First-principles data

Q: What does r2SCAN meta-GGA give for SrCaSn<sub>2</sub>O<sub>6</sub> (#26)?
A: The electronic part of the relative permittivity (ε<sub>el</sub>) is 3.97, the ε<sub>ion</sub> is 12.0, the index of refraction (n) is 1.99, the birefringence is 0.006, the R (below E<sub>g</sub>) is 0.110 and the clamped-ion polarisability is 15.3 Å³ per formula unit.

Q: What does r²SCAN and r²SCAN+rVV10 give for Mg<sub>2</sub>P<sub>2</sub>Se<sub>6</sub> (#148)?
A: The electronic part of the relative permittivity (ε<sub>el</sub>) is 6.05, the ε<sub>ion</sub> is 2.61, the index of refraction (n) is 2.46, the birefringence is 0.448, the R (below E<sub>g</sub>) is 0.178 and the clamped-ion polarisability is 35.8 Å³ per formula unit.